First-principles data

Pb4STeSe2 (P21/m); HSE12 (remark: doubtful: it includes the strain energy of another functional's geometry); mixing enthalpy with respect to R-3m Pb4SSe3 and R-3m Pb4STe3: 7.954 meV atom⁻¹